{"formula": "MgGa₂Te₄", "sg": "I4̄, No. 82", "xc": "HSE06", "calculated band gap [eV]": 2.25}